Computed values

1. Cu1 K1 P1 Rb1 (Pnma): r²SCAN+rVV10 volume 28.0 Å³/atom
2. Ag16 At1 Cd1 In15 S15 Se16 (P1): HSEsol volume 25.8 Å³/atom